DFT results

When Ni5Pt2Cu2 (C2/m, no. 12) is calculated with r²SCAN, the local magnetic moment on Pt is 0.27 μ_B and the local magnetic moment on Cu is 0.03 μ_B. When FeNi2GaN (P4/mmm) is calculated with r²SCAN, the local magnetic moment on Fe is 2.18 μ_B, the local magnetic moment on Ga is -0.06 μ_B and the local magnetic moment on N is 0.04 μ_B.